Within r2SCAN, a Zn atom (with a share of the trapped electrons; neighbours O at 1.87, 2.04 and 2.07 Å; nearest metal Zn at 2.41 Å; 1.91 Å from the defect) at an O vacancy with one H 2.9 Å away (charge -1; as H on metal; the missing O was bonded to 1 In and 3 Zn; the metals nearest to the vacant site are Zn at 1.5 Å, Zn at 1.6 Å, Zn at 1.9 Å, In at 2.7 Å and In at 2.9 Å) in a-In-Zn-O (cation ratio In:Zn = 1:2) (remark: such values missed their lab check; a learned potential made the glass; metals trap two of the electrons, and in HSE06 such forms are almost never as stable as charge +1) is found to have a C_Q(⁶⁷Zn) of -24.2 MHz and an asymmetry parameter of the nuclear quadrupole interaction of 0.63. A Zn atom (neighbours O at 1.90, 1.96 and 1.97 Å; H at 1.70 Å; nearest metal Zn at 2.66 Å; 1.7 Å from the defect) at an O vacancy with one H 2.3 Å away (charge -1; as H on metal; the missing O was bonded to 2 In and 1 Zn; the metals nearest to the vacant site are In at 1.6 Å, In at 1.8 Å, Zn at 2.3 Å, Zn at 2.8 Å and Zn at 3.3 Å) in a-In–Ga–Zn–O with cation ratio In:Ga:Zn = 2:1:2 was studied in LAK on r2SCAN geometries (remark: such values missed their lab check; a learned potential made the glass; metals trap two of the electrons, and in HSE06 such forms are almost never as stable as charge +1), where its C_Q(⁶⁷Zn) equals -7.6 MHz and its asymmetry parameter of the nuclear quadrupole interaction equals 0.88.